1. Zr segregant at the Ti-terminated Rh(111)/TiN(111) coincidence interface, Γ = 1/1.00 atoms/nm², 16:13 interface supercell, twisted by 13.9°, TiN lattice strained -0.4% and -0.4%: RPBE (remark: not checked against measurements; an idealized interface, with no sites tried inside the TiN) energy change on moving the solute from a substitutional site in bulk Rh to the most stable segregation site 0.00 eV
2. Ag segregated at the Σ9 (114)[1-10] symmetric tilt grain boundary in fcc Rh, solute swapped for a Rh atom 1.7 Å from the plane of the boundary, one per 1.23 nm² of boundary area: r²SCAN (remark: this method missed its lab check) energy change on moving the solute from a substitutional site in bulk Rh to the segregation site -0.15 eV